Within HSE06 on r²SCAN geometries, an O atom (bonded to 2 In and 1 Ga; 2.98 Å from the defect) at an O vacancy holding two H (charge 0; as two H on metals; the missing O was bonded to 2 In, 1 Ga and 1 Zn; nearest metals Ga at 1.8 Å, In at 2.2 Å, In at 2.3 Å, Zn at 2.3 Å and In at 3.6 Å) in InGaZnO₄ quenched into the amorphous state at 270 K ps⁻¹ (remark: such values missed their lab check; a learned potential made the glass) is found to have a ¹⁷O NMR quadrupolar coupling parameter C_Q of 5.35 MHz.